rhombohedral SrGeF6 in R-3
functional: r2SCAN+rVV10
ρ: 4.05 g/cc
E_compound − E_competing phases: 40 meV/atom
cohesive energy Ec: 4.76 eV per atom

tetragonal GaCoZr4 in P4/mcc, spin-paired calculation
functional: r2SCAN
ρ: 7.01 g/cc
cohesive energy Ec: 5.37 eV per atom
electronic density of states at the Fermi level N(EF): 1.394 per eV per atom

Hf2Ni2Si3 in C2/m
functional: r2SCAN
ρ: 9.03 g/cc
E_compound − E_competing phases: 176 meV/atom
cohesive energy Ec: 5.78 eV per atom
electronic density of states at the Fermi level N(EF): 0.52 per eV per atom

MnRhAl2 in P4/mmm
functional: r2SCAN
ρ: 6.56 g/cc
E_compound − E_competing phases: 35 meV/atom
cohesive energy Ec: 4.67 eV per atom
electronic density of states at the Fermi level N(EF): 0.32 per eV per atom

B2 PdBe in Pm-3m
functional: r2SCAN
ρ: 8.61 g/cc
E_compound − E_competing phases: -43 meV/atom
cohesive energy Ec: 4.52 eV per atom
electronic density of states at the Fermi level N(EF): 0.47 per eV per atom
experiment: density 8.54 g/cm³ (X-ray density)

Y3BiSe2 in P-3m1
functional: r2SCAN
ρ: 6.67 g/cc
E_compound − E_competing phases: 25 meV/atom
cohesive energy Ec: 4.97 eV per atom
electronic density of states at the Fermi level N(EF): 0.40 per eV per atom

cubic AlP
functional: vdW-DF3-opt2
ρ: 2.33 g/cc
E_compound − E_competing phases: -487 meV/atom
experiment: density 2.401 g/cm³ (zincblende)

orthorhombic CoTmGe2 in Cmcm
functional: r2SCAN
ρ: 9.09 g/cc
E_compound − E_competing phases: 34 meV/atom
electronic density of states at the Fermi level N(EF): 0.41 per eV per atom